Simulation summary

Task: estimate the r2SCAN+U result for VCrGaO₄Cl (P1̄, #2).
Answer: volume 13.0 Å³ per atom

Q: What does r²SCAN give for Sc4Mo5C9 (C2/m)?
A: The volume is 11.0 Å³ per atom.